DFT results

crystal, symmetry, system, functional, half-trace of the in-plane stress tensor (compression negative) [GPa]
tetragonal LaScIn₆, P4/mmm, "+3.6% biaxial strain in the (001) plane, other dimensions held", DFT-PBEsol, 4.345
monoclinic Ga₆SeS₅, Cm, +3% biaxial strain in the (100) plane, PBE+D3(BJ), 1.807